Calculated properties

| Formula | Space group | Case | Method | Remark | Result |
|---|---|---|---|---|---|
| In-doped wurtzite AlN with In on 16.7% of cation sites | - | stress-free, Al40In8N48 SQS supercell, one configuration | LDA | - | ε11^S (static, ⊥ c) 8.71; clamped static relative permittivity along the c axis 10.12 |
| ZrNi2Si2 | I4/mmm, No. 139 | monocrystalline, zero surface specularity, mean over crystallographic orientations | r2SCAN + a Boltzmann size-effect model | not checked against measurements; its bulk resistivity comes from a calculation that missed its lab check | film resistivity ρ at t = 5 nm, T = 295 K 23.6 micro-ohm cm; film resistivity ρ at t = 10 nm, T = 295 K 18.5 micro-ohm cm; film resistivity ρ at t = 20 nm, T = 295 K 15.9 micro-ohm cm; film resistivity ρ at t = 50 nm, T = 295 K 14.3 micro-ohm cm |
| pristine W(110) | - | trimethylaluminium adsorbed on a full inhibitor layer of bis(dimethylamino)dimethylsilane (bound by SiMe2(NMe2)2 → SiC4H12N* + C2H6N*; 1.3 per nm²), 1.48 nm² surface unit cell | transition-state theory on optB88-vdW//r2SCAN+rVV10 | not checked against measurements; with estimated vibrations | kB T² d ln k_des/dT for molecular desorption at 250 °C 0.47 eV; common logarithm of k_des in s⁻¹ for the molecularly adsorbed species leaving intact at 150 °C 10.2; common logarithm of k_des in s⁻¹ for the molecularly adsorbed species leaving intact at 250 °C 11.3; common logarithm of k_des in s⁻¹ for the molecularly adsorbed species leaving intact at 350 °C 12.1 |
| the gas-phase dissociative electron attachment e⁻ + RuOBr2 → RuOBr⁻ + Br | - | - | ωB97M-V//ωB97X-D3(BJ) | not checked against measurements; a ground state's spin is unsure | thermodynamic threshold energy at 0 K 0.29 eV |
| gaseous tetrakis(dimethylamido)tin (Sn(NMe2)4) | - | N atom (bonded to 2 C and Sn; one of 4 alike), isolated molecular species | r2SCAN ΔSCF on r2SCAN+rVV10 geometries | - | binding energy Eb of the nitrogen 1s level with respect to the vacuum level on a scale anchored to one measured peak 403.38 eV; N 1s XPS peak shift in binding energy, referenced to N with 3 bonded H neighbours in NH3 vapour -2.14 eV; N 1s binding-energy shift excluding final-state relaxation, relative to N coordinated to 3 H in gaseous NH3 0.13 eV; final-state contribution to the N 1s core-level shift relative to N bonded to 3 H in gas-phase NH3 -2.27 eV |
| bare Cu(111) | - | tetrakis(dimethylamido)hafnium adsorbed on a full inhibitor layer of methanesulfonic acid (bound by MeSO3H → CH3SO3* + ½ H2; 5.4 per nm²), 1.48 nm² cell | r2SCAN+rVV10 | not checked against measurements; the reference layer relaxed to a lower form | molecular ΔE_ads (negative for binding) -0.64 eV |
| SiH4 on Si(111) terminated by one OH group per surface Si atom | - | not dissociated, surface concentration 0.87E14 cm-2 | rev-vdW-DF2//r2SCAN+rVV10 | not checked against measurements; an idealized termination | energy of adsorption, negative when adsorption is favorable -0.19 eV |
| single N-for-O substitution in an amorphous oxide with cation composition In:Ga:Zn = 1:4:1 | - | site-averaged | HISS | a learned potential made the glass; not checked against measurements, and a related check on crystals missed; a single hole may be bound too weakly | effective two-electron correlation energy (U_eff) 0.18 eV |
| a Ga dangling bond (backed by three N) near the interface of SiO2 on the polar faces of GaN | - | 0.7 Å into the GaN from interface 1, the Ga face, (0001), of GaN against SiO2, total charge 0, reaction: Ga-H + H2O → Ga-OH + H2 | r2SCAN | one path at one site in one model; an end point may not be fully relaxed; more than one step, with one saddle converged; the path dips below its end; only H's modes are counted, with one too many at the saddle; not checked against measurements | zero-point energy contribution to the forward reaction barrier for hydrogen (¹H) -0.018 eV; ΔZPE of the forward barrier for D -0.013 eV; zero-point vibrational energy correction to the reverse activation barrier, ordinary hydrogen (¹H) 0.064 eV; zero-point vibrational energy correction to the reverse activation barrier, deuterium isotope 0.046 eV; reaction ZPE change, products minus reactants, with ¹H -0.082 eV; ZPE(final state) − ZPE(initial state), D isotope -0.058 eV |
| bare Mo(110) | - | reaction [CH2O]* + Mo(NtBu)2(NMe2)2 → NMe2* + [CH2O]Mo(NtBu)2(NMe2)* (Mo(NtBu)2(NMe2)2 = bis(tert-butylimido)bis(dimethylamido)molybdenum) at a full inhibitor layer of trimethoxy(propyl)silane (bound by Si(nPr)(OMe)3 → SiC5H13O2* + CH2O* + ½ H2; 2.0 per nm²), less one molecule per cell,, 1.54 nm² cell, gas at 10 Pa | transition-state theory on rev-vdW-DF2//r2SCAN+rVV10 | not checked against measurements; the product can fall back, so it assumes a further step that takes 1 s; with estimated vibrations | common logarithm of the net per-site reaction rate in s⁻¹ at 150 °C, competition from other reactions ignored -8.5; common logarithm of the net per-site reaction rate in s⁻¹ at 250 °C, competition from other reactions ignored -10.6; common logarithm of the net per-site reaction rate in s⁻¹ at 350 °C, competition from other reactions ignored -12.0 |
| SiBr2I2* → SiBrI2* + Br* on the Si-terminated C54-TiSi2(111) surface | - | - | r2SCAN+rVV10//rev-vdW-DF2 | not checked against measurements | ΔEr (each adsorbed species calculated separately) -1.03 eV |
| normal O site near the interface of an amorphous HfO2 film on amorphous InGaZnO4 | - | 5.6 Å into the amorphous HfO2 from interface 2, total charge +1, reaction: among the atoms of O-H, a step that breaks O-H and forms Zn-O, Hf-O, Hf-H and O-H | HISS | one path at one site in one model; a more direct path may be much lower; not checked against measurements | forward activation energy 1.27 eV; ETS − EFS 1.68 eV |
| Mn at the Σ5 (210)[001] symmetric tilt grain boundary in fcc Ir | - | substituting for Ir, 6.05 solute atoms per nm² | PBEsol + Landauer transport | the same calculation in r2SCAN missed its lab check on pure metals' clean boundaries; what a magnetic solute adds depends strongly on the functional; may not be converged | spin-up RA product 1.36 fΩ m²; spin-down specific resistance 1.58 fΩ m² |
| 1H-MoS2 monolayer, free-standing, with one top-side S point vacancy and one Re atom | - | as adsorbed, incident from above, supercell with 80 atoms in the sheet | HSE06+rVV10 on r2SCAN+rVV10 geometries | - | highest occupied eigenvalue aligned to the electrostatic vacuum potential on the atom's side -6.12 eV; LUMO energy relative to the vacuum level on the atom's side -4.10 eV |
| clean TiN(100) | - | tricarbonyl(trimethylenemethane)ruthenium adsorbed on a full inhibitor layer of acetic acid (bound by AcOH → C2H3O2* + ½ H2; 5.6 per nm²), less one molecule per cell,, lateral cell area 1.78 nm², under 10 Pa of gas | transition-state theory on optB88-vdW//r2SCAN+rVV10 | not checked against measurements; with estimated vibrations | log₁₀ of the equilibrium fractional surface coverage of the undissociated molecule at 250 °C, reactions excluded -2.4 |
| non-crystalline In–Ga–Zn oxide with [In]:[Ga]:[Zn] = 1:1:4 | - | Zn atom (bonded to 4 O at 1.95 to 2.07 Å), sample 3, generated by quenching, no defect introduced | HSE06 on r2SCAN geometries | such values missed their lab check; a learned potential made the glass | ⁶⁷Zn NMR quadrupolar coupling parameter C_Q 47.2 MHz |